[r2SCAN+rVV10] C₃₈H₃₂F₂N₂Si₂ (space group P1̄): computed least direct gap = 2.23 eV